Relaxed structures from a DFT study of Ru(cymene)(chd) adsorbed on Ru(0001) precovered with 5.0 O per nm²

They can include metastable forms and reference structures, such as a clean host or a free molecule. Learned potentials proposed many of the starting structures, and made any amorphous part.

A slab (C16H22O8Ru101), relaxed in rev-vdW-DF2 with the first 50 atoms held:
147
Lattice="13.5531 0 0 -6.7765 11.7373 0 0 0 32.5" pbc="T T F"
Ru 0 1.565 6
Ru 2.711 1.565 6
Ru 5.421 1.565 6
Ru 8.132 1.565 6
Ru 10.842 1.565 6
Ru -1.355 3.912 6
Ru 1.355 3.912 6
Ru 4.066 3.912 6
Ru 6.777 3.912 6
Ru 9.487 3.912 6
Ru -2.711 6.26 6
Ru 0 6.26 6
Ru 2.711 6.26 6
Ru 5.421 6.26 6
Ru 8.132 6.26 6
Ru -4.066 8.607 6
Ru -1.355 8.607 6
Ru 1.355 8.607 6
Ru 4.066 8.607 6
Ru 6.776 8.607 6
Ru -5.421 10.955 6
Ru -2.711 10.955 6
Ru 0 10.955 6
Ru 2.711 10.955 6
Ru 5.421 10.955 6
Ru 1.355 0.782 8.138
Ru 4.066 0.782 8.138
Ru 6.777 0.782 8.138
Ru 9.487 0.782 8.138
Ru 12.198 0.782 8.138
Ru 0 3.13 8.138
Ru 2.711 3.13 8.138
Ru 5.421 3.13 8.138
Ru 8.132 3.13 8.138
Ru 10.843 3.13 8.138
Ru -1.355 5.477 8.138
Ru 1.355 5.477 8.138
Ru 4.066 5.477 8.138
Ru 6.777 5.477 8.138
Ru 9.487 5.477 8.138
Ru -2.711 7.825 8.138
Ru 0 7.825 8.138
Ru 2.711 7.825 8.138
Ru 5.421 7.825 8.138
Ru 8.132 7.825 8.138
Ru -4.066 10.172 8.138
Ru -1.355 10.172 8.138
Ru 1.355 10.172 8.138
Ru 4.066 10.172 8.138
Ru 6.777 10.172 8.138
Ru 2.711 6.249 10.234
Ru -2.712 6.273 10.244
Ru 5.434 10.96 10.244
Ru 0.003 1.55 10.304
Ru 2.713 1.561 10.262
Ru 5.422 1.552 10.283
Ru 8.137 1.553 10.251
Ru 10.843 1.553 10.257
Ru -1.355 3.925 10.275
Ru 1.367 3.916 10.287
Ru 4.06 3.928 10.295
Ru 6.781 3.907 10.292
Ru 9.484 3.922 10.3
Ru 0.004 6.26 10.297
Ru 5.409 6.254 10.264
Ru 8.138 6.252 10.3
Ru -4.041 8.601 10.303
Ru -1.363 8.605 10.251
Ru 1.367 8.596 10.277
Ru 4.08 8.593 10.329
Ru 6.775 8.616 10.263
Ru -5.434 10.953 10.288
Ru -2.702 10.961 10.281
Ru -0.006 10.959 10.273
Ru 2.727 10.97 10.295
Ru 5.399 3.137 12.316
Ru -0.002 3.177 12.323
Ru 1.428 10.148 12.322
Ru -4.067 10.167 12.322
Ru 6.735 0.733 12.365
Ru 1.359 0.777 12.395
Ru 4.081 0.774 12.396
Ru 9.451 0.771 12.436
Ru 12.208 0.78 12.416
Ru 2.717 3.122 12.39
Ru 10.86 3.135 12.353
Ru 8.109 3.223 12.406
Ru -1.31 5.42 12.385
Ru 6.841 5.407 12.41
Ru 9.425 5.432 12.406
Ru 1.285 5.478 12.376
Ru 4.066 5.457 12.418
Ru 0.029 7.844 12.372
Ru 5.448 7.807 12.444
Ru 8.18 7.84 12.372
Ru 2.683 7.913 12.408
Ru 4 10.123 12.414
Ru -1.326 10.234 12.369
Ru 6.798 10.183 12.426
Ru -2.762 7.835 12.454
O 8.011 1.631 13.604
O 10.847 1.638 13.637
O -2.713 6.146 13.612
O 5.49 6.166 13.645
O 2.619 6.309 13.604
O -1.299 8.667 13.606
O 5.372 10.917 13.645
O 6.892 8.598 13.661
H -0.418 3.228 14.25
C 2.674 0.173 14.646
C 3.906 2.301 14.621
C 3.974 0.842 14.683
C 1.398 0.889 14.684
C 2.646 3.048 14.684
H 4.836 2.865 14.782
H -4.125 10.824 14.809
H 6.125 0.63 14.921
H 2.726 4.104 14.948
H -1.54 10.826 14.931
H 0.523 0.294 14.955
C 1.405 2.326 15.001
H 0.92 5.122 15.175
C 5.199 0.139 15.256
C 0.115 3.073 15.255
H 12.446 1.283 15.685
C 0.296 4.482 15.815
H -0.687 4.97 15.894
H 11.675 2.828 16.045
C -0.919 2.292 16.071
H 5.197 0.149 16.355
Ru 2.727 1.584 16.467
H 0.745 4.444 16.818
H -0.591 2.223 17.118
H 4.305 3.479 17.842
H -4.64 10.952 17.914
C 2.622 0.179 18.1
C 3.816 2.523 18.058
H 5.65 1.412 18.191
C 2.408 2.567 18.335
H -2.179 11.077 18.267
H 0.678 1.207 18.437
C 1.762 1.296 18.354
H 1.839 3.496 18.412
C 4.692 1.48 18.73
C 3.986 0.108 18.766
H 4.945 1.821 19.75
H -2.918 11.495 19.806

A slab (C16H22O8Ru101), relaxed in rev-vdW-DF2 with the first 50 atoms held:
147
Lattice="13.5531 0 0 -6.7765 11.7373 0 0 0 32.5" pbc="T T F"
Ru 0 1.565 6
Ru 2.711 1.565 6
Ru 5.421 1.565 6
Ru 8.132 1.565 6
Ru 10.842 1.565 6
Ru -1.355 3.912 6
Ru 1.355 3.912 6
Ru 4.066 3.912 6
Ru 6.777 3.912 6
Ru 9.487 3.912 6
Ru -2.711 6.26 6
Ru 0 6.26 6
Ru 2.711 6.26 6
Ru 5.421 6.26 6
Ru 8.132 6.26 6
Ru -4.066 8.607 6
Ru -1.355 8.607 6
Ru 1.355 8.607 6
Ru 4.066 8.607 6
Ru 6.776 8.607 6
Ru -5.421 10.955 6
Ru -2.711 10.955 6
Ru 0 10.955 6
Ru 2.711 10.955 6
Ru 5.421 10.955 6
Ru 1.355 0.782 8.138
Ru 4.066 0.782 8.138
Ru 6.777 0.782 8.138
Ru 9.487 0.782 8.138
Ru 12.198 0.782 8.138
Ru 0 3.13 8.138
Ru 2.711 3.13 8.138
Ru 5.421 3.13 8.138
Ru 8.132 3.13 8.138
Ru 10.843 3.13 8.138
Ru -1.355 5.477 8.138
Ru 1.355 5.477 8.138
Ru 4.066 5.477 8.138
Ru 6.777 5.477 8.138
Ru 9.487 5.477 8.138
Ru -2.711 7.825 8.138
Ru 0 7.825 8.138
Ru 2.711 7.825 8.138
Ru 5.421 7.825 8.138
Ru 8.132 7.825 8.138
Ru -4.066 10.172 8.138
Ru -1.355 10.172 8.138
Ru 1.355 10.172 8.138
Ru 4.066 10.172 8.138
Ru 6.777 10.172 8.138
Ru 0.006 1.563 10.242
Ru 8.146 6.249 10.243
Ru -2.713 10.96 10.235
Ru 2.716 1.543 10.312
Ru 10.848 1.542 10.295
Ru 5.42 1.552 10.263
Ru 8.133 1.556 10.252
Ru -1.334 3.919 10.291
Ru 1.344 3.917 10.298
Ru 4.076 3.922 10.284
Ru 6.775 3.92 10.297
Ru 9.485 3.937 10.301
Ru -2.717 6.25 10.258
Ru 0 6.249 10.287
Ru 2.708 6.275 10.255
Ru 5.427 6.255 10.304
Ru -4.064 8.609 10.309
Ru -1.362 8.617 10.284
Ru 1.378 8.6 10.281
Ru 4.056 8.604 10.254
Ru 6.784 8.593 10.283
Ru -5.406 10.957 10.288
Ru -0.01 10.972 10.305
Ru 2.726 10.961 10.286
Ru 5.411 10.961 10.296
Ru 10.839 3.148 12.318
Ru 0.022 7.89 12.321
Ru 1.301 10.147 12.327
Ru 6.841 10.136 12.328
Ru 9.576 0.746 12.406
Ru 12.126 0.734 12.402
Ru 1.385 0.755 12.378
Ru 4.034 0.777 12.421
Ru 6.813 0.77 12.432
Ru 2.711 3.103 12.372
Ru -0.007 3.215 12.395
Ru 5.417 3.214 12.391
Ru 8.174 3.162 12.371
Ru -1.269 5.431 12.404
Ru 1.292 5.449 12.389
Ru 4.146 5.428 12.396
Ru 6.713 5.445 12.399
Ru 9.475 5.425 12.45
Ru -2.679 7.843 12.38
Ru 5.451 7.841 12.375
Ru 2.672 7.859 12.444
Ru 8.097 7.906 12.406
Ru -4.126 10.12 12.408
Ru -1.283 10.098 12.407
Ru 4.074 10.255 12.413
O -0.027 1.567 13.545
O 5.421 1.647 13.605
O 8.259 1.597 13.617
O 2.72 6.171 13.58
O -2.623 6.274 13.592
O 8.04 6.311 13.608
O 4.127 8.673 13.613
O -2.703 10.836 13.601
H 3.303 3.691 14.169
C 2.537 3.088 14.774
H 1.09 4.774 14.986
H 6.38 3.415 15.204
H 3.987 1.573 15.31
C 1.466 3.837 15.405
H 5.396 5.688 15.408
H 1.632 0.384 15.474
C 3.032 2.012 15.604
H 8.716 3.691 15.992
H 7.493 1.464 16.108
H 7.819 5.22 16.134
C 2.043 1.066 16.245
C 6.58 3.411 16.292
C 4.949 5.352 16.35
H 3.496 6.967 16.383
C 7.886 4.191 16.517
H 5.795 1.393 16.626
H -0.073 1.528 16.576
Ru 3.215 3.944 16.599
C 6.734 1.955 16.732
C 1.074 3.338 16.68
C 0.921 1.854 16.938
C 5.421 4.142 16.942
C 3.87 6.081 16.902
H 2.577 0.424 16.963
H 0.407 3.988 17.258
H 8.133 4.234 17.59
H 7.066 1.886 17.781
H 1.481 6.879 17.86
H 0.932 1.672 18.024
C 3.211 5.608 18.071
C 4.801 3.707 18.157
H 5.125 2.782 18.632
C 2.033 6.342 18.644
C 3.716 4.426 18.708
H 1.34 5.651 19.145
H 2.364 7.083 19.39
H 3.213 4.045 19.599

A slab (C16H22O8Ru101), relaxed in rev-vdW-DF2 with the first 50 atoms held:
147
Lattice="13.5531 0 0 -6.7765 11.7373 0 0 0 32.5" pbc="T T F"
Ru 0 1.565 6
Ru 2.711 1.565 6
Ru 5.421 1.565 6
Ru 8.132 1.565 6
Ru 10.842 1.565 6
Ru -1.355 3.912 6
Ru 1.355 3.912 6
Ru 4.066 3.912 6
Ru 6.777 3.912 6
Ru 9.487 3.912 6
Ru -2.711 6.26 6
Ru 0 6.26 6
Ru 2.711 6.26 6
Ru 5.421 6.26 6
Ru 8.132 6.26 6
Ru -4.066 8.607 6
Ru -1.355 8.607 6
Ru 1.355 8.607 6
Ru 4.066 8.607 6
Ru 6.776 8.607 6
Ru -5.421 10.955 6
Ru -2.711 10.955 6
Ru 0 10.955 6
Ru 2.711 10.955 6
Ru 5.421 10.955 6
Ru 1.355 0.782 8.138
Ru 4.066 0.782 8.138
Ru 6.777 0.782 8.138
Ru 9.487 0.782 8.138
Ru 12.198 0.782 8.138
Ru 0 3.13 8.138
Ru 2.711 3.13 8.138
Ru 5.421 3.13 8.138
Ru 8.132 3.13 8.138
Ru 10.843 3.13 8.138
Ru -1.355 5.477 8.138
Ru 1.355 5.477 8.138
Ru 4.066 5.477 8.138
Ru 6.777 5.477 8.138
Ru 9.487 5.477 8.138
Ru -2.711 7.825 8.138
Ru 0 7.825 8.138
Ru 2.711 7.825 8.138
Ru 5.421 7.825 8.138
Ru 8.132 7.825 8.138
Ru -4.066 10.172 8.138
Ru -1.355 10.172 8.138
Ru 1.355 10.172 8.138
Ru 4.066 10.172 8.138
Ru 6.777 10.172 8.138
Ru 2.716 6.248 10.234
Ru 5.434 10.956 10.235
Ru 0.004 1.558 10.292
Ru 2.715 1.562 10.26
Ru 5.421 1.553 10.277
Ru 8.134 1.573 10.252
Ru 10.845 1.551 10.295
Ru -1.361 3.916 10.282
Ru 1.363 3.913 10.291
Ru 4.06 3.929 10.292
Ru 6.793 3.896 10.297
Ru 9.474 3.917 10.258
Ru 8.15 6.25 10.316
Ru -2.721 6.269 10.258
Ru 0.014 6.265 10.295
Ru 5.413 6.253 10.262
Ru -4.044 8.602 10.297
Ru -1.361 8.602 10.252
Ru 1.369 8.592 10.275
Ru 4.084 8.597 10.331
Ru 6.778 8.619 10.262
Ru -5.438 10.953 10.294
Ru -2.701 10.961 10.277
Ru -0.007 10.959 10.273
Ru 2.731 10.95 10.275
Ru 5.424 3.136 12.319
Ru -0.044 3.156 12.327
Ru 1.424 10.133 12.316
Ru -4.069 10.168 12.319
Ru 6.734 0.722 12.363
Ru 9.482 0.742 12.367
Ru 1.367 0.778 12.39
Ru 4.083 0.772 12.39
Ru 12.171 0.843 12.378
Ru 2.721 3.123 12.385
Ru 10.903 3.068 12.388
Ru 6.795 5.425 12.384
Ru -1.271 5.456 12.388
Ru 1.289 5.471 12.377
Ru 4.089 5.455 12.422
Ru 0.033 7.849 12.367
Ru 8.187 7.835 12.385
Ru 2.694 7.901 12.405
Ru 3.991 10.148 12.405
Ru -1.324 10.241 12.364
Ru 6.809 10.165 12.425
Ru 8.103 3.17 12.457
Ru 9.462 5.492 12.48
Ru -2.76 7.83 12.457
Ru 5.456 7.805 12.453
O 8.092 1.484 13.599
O 9.574 3.854 13.646
O -2.616 6.214 13.646
O 2.629 6.287 13.6
O -1.305 8.682 13.598
O 5.356 11.011 13.6
O 5.484 6.17 13.679
O 6.885 8.598 13.678
H -0.372 3.347 14.233
C 2.667 0.183 14.635
C 3.891 2.315 14.614
C 1.39 0.898 14.687
C 3.965 0.854 14.675
C 2.629 3.062 14.667
H 4.819 2.882 14.774
H -4.131 10.835 14.803
H 6.114 0.66 14.944
H 2.709 4.117 14.933
H -1.534 10.847 14.908
H 0.519 0.3 14.96
C 1.392 2.336 14.994
C 0.097 3.075 15.245
C 5.188 0.153 15.254
H 12.319 1.325 15.348
H 0.958 5.097 15.395
C -0.995 2.239 15.911
C 0.254 4.436 15.921
H -0.72 4.947 15.932
H 11.633 2.832 15.966
H 5.167 0.137 16.352
Ru 2.721 1.602 16.46
H -0.701 1.958 16.932
H 0.593 4.316 16.96
H 4.44 3.408 17.799
H -4.788 11.039 17.94
C 3.888 2.491 18.033
C 2.541 0.233 18.109
H 5.648 1.266 18.182
C 2.49 2.634 18.317
H -2.319 11.007 18.258
C 1.759 1.41 18.358
H 1.989 3.6 18.382
H 0.672 1.4 18.46
C 4.694 1.399 18.715
C 3.902 0.076 18.763
H 4.966 1.734 19.733
H -3.012 11.472 19.805

A slab (C16H22O8Ru101), relaxed in rev-vdW-DF2 with the first 50 atoms held:
147
Lattice="13.5531 0 0 -6.7765 11.7373 0 0 0 32.5" pbc="T T F"
Ru 0 1.565 6
Ru 2.711 1.565 6
Ru 5.421 1.565 6
Ru 8.132 1.565 6
Ru 10.842 1.565 6
Ru -1.355 3.912 6
Ru 1.355 3.912 6
Ru 4.066 3.912 6
Ru 6.777 3.912 6
Ru 9.487 3.912 6
Ru -2.711 6.26 6
Ru 0 6.26 6
Ru 2.711 6.26 6
Ru 5.421 6.26 6
Ru 8.132 6.26 6
Ru -4.066 8.607 6
Ru -1.355 8.607 6
Ru 1.355 8.607 6
Ru 4.066 8.607 6
Ru 6.776 8.607 6
Ru -5.421 10.955 6
Ru -2.711 10.955 6
Ru 0 10.955 6
Ru 2.711 10.955 6
Ru 5.421 10.955 6
Ru 1.355 0.782 8.138
Ru 4.066 0.782 8.138
Ru 6.777 0.782 8.138
Ru 9.487 0.782 8.138
Ru 12.198 0.782 8.138
Ru 0 3.13 8.138
Ru 2.711 3.13 8.138
Ru 5.421 3.13 8.138
Ru 8.132 3.13 8.138
Ru 10.843 3.13 8.138
Ru -1.355 5.477 8.138
Ru 1.355 5.477 8.138
Ru 4.066 5.477 8.138
Ru 6.777 5.477 8.138
Ru 9.487 5.477 8.138
Ru -2.711 7.825 8.138
Ru 0 7.825 8.138
Ru 2.711 7.825 8.138
Ru 5.421 7.825 8.138
Ru 8.132 7.825 8.138
Ru -4.066 10.172 8.138
Ru -1.355 10.172 8.138
Ru 1.355 10.172 8.138
Ru 4.066 10.172 8.138
Ru 6.777 10.172 8.138
Ru 0.006 1.563 10.242
Ru 8.146 6.249 10.243
Ru -2.713 10.96 10.235
Ru 2.716 1.542 10.311
Ru 10.848 1.542 10.295
Ru 5.42 1.552 10.264
Ru 8.132 1.556 10.252
Ru -1.335 3.919 10.291
Ru 1.344 3.917 10.298
Ru 4.076 3.923 10.285
Ru 6.775 3.92 10.297
Ru 9.485 3.937 10.301
Ru -2.717 6.25 10.258
Ru 0 6.249 10.287
Ru 2.708 6.275 10.255
Ru 5.427 6.255 10.304
Ru -4.064 8.609 10.309
Ru -1.362 8.617 10.284
Ru 1.378 8.6 10.281
Ru 4.056 8.604 10.254
Ru 6.784 8.593 10.283
Ru -5.406 10.956 10.288
Ru -0.01 10.972 10.305
Ru 2.726 10.961 10.286
Ru 5.411 10.961 10.296
Ru 10.839 3.148 12.318
Ru 0.022 7.89 12.321
Ru 1.301 10.146 12.327
Ru 6.841 10.136 12.328
Ru 9.576 0.746 12.406
Ru 12.126 0.734 12.402
Ru 1.385 0.755 12.378
Ru 4.034 0.777 12.421
Ru 6.812 0.77 12.432
Ru 2.711 3.103 12.371
Ru -0.007 3.215 12.395
Ru 5.417 3.214 12.392
Ru 8.174 3.162 12.371
Ru -1.269 5.431 12.403
Ru 1.292 5.449 12.389
Ru 4.146 5.428 12.397
Ru 6.713 5.445 12.399
Ru 9.475 5.425 12.449
Ru -2.679 7.842 12.38
Ru 5.451 7.841 12.375
Ru 2.672 7.859 12.444
Ru 8.097 7.906 12.406
Ru -4.126 10.119 12.408
Ru -1.283 10.098 12.407
Ru 4.074 10.255 12.413
O -0.028 1.567 13.544
O 5.42 1.647 13.606
O 8.259 1.597 13.616
O 2.719 6.17 13.581
O -2.623 6.274 13.592
O 8.039 6.311 13.607
O 4.127 8.673 13.614
O -2.703 10.836 13.601
H 3.294 3.688 14.173
C 2.527 3.078 14.771
H 1.069 4.756 14.979
H 6.359 3.463 15.204
H 3.983 1.571 15.314
C 1.447 3.818 15.397
H 5.335 5.724 15.436
H 1.638 0.363 15.458
C 3.022 2.003 15.602
H 8.691 3.769 16.001
H 7.508 1.524 16.095
H 7.77 5.281 16.149
C 2.036 1.048 16.234
C 6.559 3.453 16.293
C 4.896 5.368 16.374
H 3.42 6.961 16.433
H -0.087 1.496 16.543
C 7.852 4.252 16.526
H 5.81 1.417 16.606
Ru 3.185 3.932 16.605
C 6.737 1.996 16.721
C 1.047 3.313 16.666
C 0.901 1.826 16.917
C 3.807 6.073 16.938
H 2.569 0.41 16.956
C 5.388 4.158 16.951
H 0.371 3.956 17.241
H 8.095 4.292 17.6
H 7.067 1.925 17.77
H 1.403 6.816 17.903
H 0.901 1.64 18.003
C 3.154 5.572 18.1
C 4.776 3.699 18.16
H 5.115 2.772 18.621
C 3.679 4.391 18.721
C 1.963 6.279 18.681
H 1.282 5.57 19.172
H 2.282 7.015 19.436
H 3.183 3.989 19.607

A slab (C16H22O8Ru101), relaxed in rev-vdW-DF2 with the first 50 atoms held:
147
Lattice="13.5531 0 0 -6.7765 11.7373 0 0 0 32.5" pbc="T T F"
Ru 0 1.565 6
Ru 2.711 1.565 6
Ru 5.421 1.565 6
Ru 8.132 1.565 6
Ru 10.842 1.565 6
Ru -1.355 3.912 6
Ru 1.355 3.912 6
Ru 4.066 3.912 6
Ru 6.777 3.912 6
Ru 9.487 3.912 6
Ru -2.711 6.26 6
Ru 0 6.26 6
Ru 2.711 6.26 6
Ru 5.421 6.26 6
Ru 8.132 6.26 6
Ru -4.066 8.607 6
Ru -1.355 8.607 6
Ru 1.355 8.607 6
Ru 4.066 8.607 6
Ru 6.776 8.607 6
Ru -5.421 10.955 6
Ru -2.711 10.955 6
Ru 0 10.955 6
Ru 2.711 10.955 6
Ru 5.421 10.955 6
Ru 1.355 0.782 8.138
Ru 4.066 0.782 8.138
Ru 6.777 0.782 8.138
Ru 9.487 0.782 8.138
Ru 12.198 0.782 8.138
Ru 0 3.13 8.138
Ru 2.711 3.13 8.138
Ru 5.421 3.13 8.138
Ru 8.132 3.13 8.138
Ru 10.843 3.13 8.138
Ru -1.355 5.477 8.138
Ru 1.355 5.477 8.138
Ru 4.066 5.477 8.138
Ru 6.777 5.477 8.138
Ru 9.487 5.477 8.138
Ru -2.711 7.825 8.138
Ru 0 7.825 8.138
Ru 2.711 7.825 8.138
Ru 5.421 7.825 8.138
Ru 8.132 7.825 8.138
Ru -4.066 10.172 8.138
Ru -1.355 10.172 8.138
Ru 1.355 10.172 8.138
Ru 4.066 10.172 8.138
Ru 6.777 10.172 8.138
Ru 0.007 1.561 10.24
Ru 8.145 6.249 10.244
Ru -2.71 10.96 10.236
Ru 2.719 1.54 10.31
Ru 10.852 1.543 10.293
Ru 5.419 1.55 10.267
Ru 8.13 1.558 10.252
Ru -1.331 3.918 10.29
Ru 1.342 3.921 10.295
Ru 4.078 3.923 10.283
Ru 6.772 3.921 10.299
Ru 9.485 3.938 10.298
Ru -2.715 6.25 10.256
Ru 0.003 6.243 10.29
Ru 2.708 6.276 10.255
Ru 5.426 6.255 10.306
Ru -4.065 8.61 10.308
Ru -1.361 8.621 10.288
Ru 1.381 8.601 10.29
Ru 4.054 8.603 10.257
Ru 6.781 8.593 10.283
Ru -5.403 10.96 10.288
Ru -0.009 10.973 10.303
Ru 2.723 10.958 10.287
Ru 5.411 10.963 10.296
Ru 2.726 3.109 12.315
Ru 10.841 3.147 12.315
Ru 0.02 7.882 12.335
Ru 6.841 10.139 12.326
Ru 1.298 10.157 12.334
Ru 9.576 0.746 12.393
Ru 12.131 0.738 12.405
Ru 1.39 0.765 12.384
Ru 6.798 0.777 12.434
Ru 0.009 3.215 12.402
Ru 5.4 3.219 12.408
Ru 8.171 3.174 12.367
Ru -1.274 5.425 12.4
Ru 1.297 5.428 12.398
Ru 4.136 5.412 12.406
Ru 6.708 5.445 12.405
Ru 9.48 5.425 12.448
Ru -2.685 7.842 12.372
Ru 5.45 7.842 12.377
Ru 2.68 7.855 12.442
Ru 8.098 7.911 12.403
Ru -4.124 10.122 12.41
Ru -1.289 10.111 12.4
Ru 4.072 10.258 12.413
Ru 4.023 0.795 12.451
O -0.016 1.573 13.556
O 8.257 1.615 13.593
O 5.412 1.656 13.632
O 2.706 6.16 13.587
O -2.621 6.278 13.595
O 8.043 6.312 13.597
O 4.129 8.677 13.614
O -2.7 10.835 13.611
H -0.286 7.792 14.482
H 10.729 1.185 15.148
H 1.026 6.974 15.397
C -0.019 7.304 15.456
H -0.675 6.428 15.553
H -2.086 9.149 15.671
H 7.535 1.184 15.915
H -0.842 11.027 15.992
C 7.916 0.174 16.078
C 0.223 10.823 16.112
C 10.291 1.11 16.161
C 2.543 11.707 16.222
H 9.796 2.068 16.376
C 0.675 9.507 16.413
C 2.989 10.379 16.475
C -0.27 8.327 16.569
C -1.749 8.709 16.623
C 2.08 9.291 16.559
H 4.053 10.197 16.64
H -2.36 7.814 16.803
H 2.458 8.292 16.782
H 11.122 0.967 16.866
H -1.955 9.432 17.426
H 0 7.837 17.523
Ru 1.447 10.881 18.005
H 6.212 0.689 19.32
H 8.598 1.622 19.371
H -0.79 9.921 19.519
C 7.064 0.051 19.564
C 8.396 0.572 19.593
H 3.677 11.664 19.607
C 0.19 10.368 19.714
C 2.647 11.327 19.762
H 1.052 8.564 20.494
H 3.207 9.405 20.534
C 1.043 9.639 20.735
C 2.48 10.198 20.763
H 0.572 9.724 21.733
H 2.735 10.566 21.775
